Computed values

According to GGA-PBEsol, SrCa2MoN4 (No. 31) (at 8 gigapascals) has a hole effective mass (harmonic mean over directions) of 1.717 m_e. According to BEEF-vdW, CsNaInBi (No. 160) has a hole effective mass (harmonic mean over directions) of 0.397 m_e.